r2SCAN molecular dynamics run on surface obtained by adding 13.5 F atoms per nm² to pristine Si(100) with tilted dimers in p(2×2) order, one impact of a neutral 25 eV Cl atom, incidence along the normal, b = 1.30 Å to F at height 0.8 Å above the top and b = 1.50 Å to F at height 0.6 Å above the top, aimed 0.1 Å from the highest Si atom, slab at 0 K, depths referenced to the host's highest atom, positive below, negative above (remark: one trajectory, not a mean) finished: kinetic energy of the projectile at t = 0.8 fs = 25.18 eV, kinetic energy of the projectile at t = 6.1 fs = 25.13 eV, kinetic energy of the projectile at t = 11.5 fs = 24.28 eV, kinetic energy of the projectile at t = 17 fs = 19.77 eV, kinetic energy of the projectile at t = 23.2 fs = 4.98 eV, kinetic energy of the projectile at t = 27.9 fs = 0.56 eV
HSE06 on r2SCAN geometries run on amorphous 1:3:2 indium-gallium-zinc oxide, O atom (bonded to 2 In and 1 Ga; 2.37 Å from the defect) at interstitial H (charge +1; as a hydroxyl; nearest metals Ga at 2.4 Å, In at 2.6 Å, Ga at 2.7 Å, Zn at 2.9 Å and Ga at 3.2 Å) (remark: such values missed their lab check; a learned potential made the glass) finished: ¹⁷O QCC (C_Q) = 3.86 MHz